Simulation summary

r2SCAN meta-GGA run on Fe2Co3, (0001) film, about 10 Å thick ({111} on the underlying cubic axes), with Ni for the outermost Fe finished: work function φ = 4.75 eV
PBEsol+SOC run on Fe3Ga2 (space group R-3m), (10-11) surface, 6.7 Å film finished: DOS near EF (about ±0.2 eV) = 0.833 states/eV per atom, largest single-site spin moment (m_max) = 2.699 μ_B, maximum absolute site-resolved orbital moment m_orb = 0.074 μ_B
r2SCAN meta-GGA run on Zn2BeSTe2 (space group P6_3mc), Cl_S defect, 1 of 8 replaced finished: unit-cell parameter a = 4.078 angstrom, unit-cell parameter c = 19.89 angstrom, avg. dopant–NN distance = 2.098 angstrom, change in cell volume per atom = 1.406 %
HSE06+D3 run on InSiS3 (space group P-31m) finished: theoretical Eg (direct) = 2.999 eV
GGA-PBEsol run on NbW5Mo2 (space group C2/m), neutral W vacancy (next to 2 Mo, 1 Nb and 5 W), 24-atom cell, from the pure elements finished: E_form = 3.92 eV
GGA-PBEsol run on AlGaAs2(11-20) slab (space group P-3m1), d_slab = 5.6 Å (remark: doubtful: the cell's symmetry or starting geometry may have kept it from a lower structure) finished: DOS near EF (about ±0.2 eV) = 0.492 states/eV per atom
DFT-LDA run on H3CdSI3 (space group P1) finished: theoretical Eg (direct) = 2.040 eV
r2SCAN meta-GGA run on Ag2GeS3 (space group Cm) finished: unit-cell parameter a = 7.109 angstrom, lattice constant b = 11.74 angstrom, unit-cell parameter c = 3.761 angstrom, volumetric mass density = 4.795 g/cc, mean nearest-neighbor separation = 2.323 angstrom, mean nearest-neighbour (NN) distance of silver for a coordination number of 4 = 2.541 angstrom; vs measured: Ag2GeS3 (orthorhombic, Cmc21): density = 4.828 g/cm³ (calculated from lattice parameters, X-ray)
SevenNet-0 (machine-learned potential) run on Sc4FeAl3 (space group P4/mmm) (remark: without LO-TO splitting) finished: ω_max(Γ) = 258 1/cm
r2SCAN meta-GGA run on FeCo6Ni5 (space group Immm), (001) surface, 15.5 Å film finished: DOS near EF (about ±0.2 eV) = 0.859 states/eV per atom, spin polarization near EF = -68.00 %, largest single-site spin moment (m_max) = 2.990 μ_B
HSE06 hybrid DFT run on SnPbMgS3 (space group P3m1), Al_Sn defect, 1 of 4 replaced finished: theoretical largest eigenvalue gap in the neighborhood of the Fermi level = 0.763 eV, theoretical energy gap between occupied and unoccupied states = 0.000 eV
PET-MAD-S 1.6 (machine-learned potential) run on Pd4AuSn (space group C2/m), (110) surface, 10.7 Å film finished: γ_surf = 1.53 J m⁻²
DFT-LDA run on CsSnS3, (110) film, about 7 Å thick finished: CBM depth below vacuum = 3.40 eV
DFT-LDA run on Rh2Mg2Sr (space group I4/mmm), Pb_Mg defect, 1 of 10 replaced finished: DOS near EF (about ±0.4 eV) = 0.450 states/eV per atom
HSE03 run on Au3AgPd20 (space group I4/mmm) finished: theoretical E_gap = 0.00 eV
MACE-MPA-0 (machine-learned potential) run on Sn2TaSe6, V_Se[0] defect (next to 3 Sn) in a sheet, 27-atom supercell, referenced to the pure elements finished: E_form = 0.56 eV
v2-sregTM run on CuSiAsS (space group R3m), (11-20) surface, 7.5 Å film finished: ionization energy = 5.29 eV
HSE12s run on TiNa2O3(001) slab (space group C2/c), d_slab = 5.0 Å finished: ionization energy = 5.97 eV
SCAN+rVV10 run on NiAl2O4 (nickel aluminate) (space group Imma), Ni_Al[0] defect (6-fold site), simulation box of 28 atoms finished: total magnetic moment per cell = 9 μ_B, largest single-site spin moment (m_max) = 1.553 μ_B
HSE06 hybrid DFT run on TlF (thallium(I) fluoride) (space group Pmmn), (010) facet, d_slab = 17.8 Å finished: theoretical Eg (direct) = 4.623 eV
r2SCAN meta-GGA run on CoTi3S6 (space group R-3), V_S[0] defect, simulation box of 30 atoms finished: mean outward NN displacement Δr around the defect = 0.226 angstrom, largest atomic shift in the host crystal = 0.366 angstrom
HSEsol run on SnSe3(010) slab (space group P2_1/m), d_slab = 8.2 Å finished: theoretical E_gap = 0.00 eV
GGA-PBEsol run on Rh5VTi6 (space group Cmmm) (remark: without LO-TO splitting) finished: ω_max(Γ) = 322 1/cm
HSE06 hybrid DFT run on Fr2HCl (space group R-3m) finished: theoretical E_gap = 3.67 eV
r2SCAN meta-GGA run on Rh12Zr3Sc (space group P4/mmm) finished: unit-cell parameter a = 3.920 angstrom, unit-cell parameter c = 15.70 angstrom
r2SCAN meta-GGA run on AlPt3Mg2(010) slab (space group Cmmm), d_slab = 18.5 Å finished: mean nearest-neighbor separation = 2.651 angstrom, vertical distance between the film's topmost and bottommost nuclei = 16.96 angstrom, min. internuclear distance = 2.539 angstrom
HSE06 hybrid DFT run on Pt4BaSi4, (100) film, ca. 13 Å thick, in the ordered crystal's own setting, outermost Pt sites occupied by Cu finished: theoretical E_gap = 0.00 eV
r2SCAN+rVV10 run on Fe2CoNi3 (space group Cmmm), (010) surface, 20.9 Å film finished: γ_surf = 2.92 J m⁻²
HSEsol run on Sc3Ru2Ir (space group P-3m1), (10-10) surface, 7.8 Å film (remark: doubtful: it includes the strain energy of another functional's geometry) finished: γ_surf = 2.52 J m⁻²
HSE06 hybrid DFT run on SrMg2O3 (space group Immm), (100) surface, 5.0 Å film finished: theoretical Eg (direct) = 2.725 eV
r2SCAN+SOC run on Pd6MoTi (space group Pmm2), V_Ti[0] defect, 32-atom supercell, referenced to the pure elements (remark: doubtful: it includes the strain energy of another functional's geometry) finished: E_form = 3.49 eV
HSE06 hybrid DFT run on AlCuFeTi (space group F-43m) finished: theoretical E_gap = 0.00 eV